formula & case & functional & remark & core-level Ge 2p binding-energy shift (relative to the perfect crystal) [eV] \\
\hline
α-germanium & single vacancy (VGe), at the measured lattice, charge 0, atom: Ge with 3 Ge at 2.52 to 2.53 Å, 2.0 Å from the defect & PBEsol ΔSCF on r2SCAN geometries & such values missed their lab check; the ground state's spin is unsure; one k-point can split like atoms by about 0.3 eV & -0.69 \\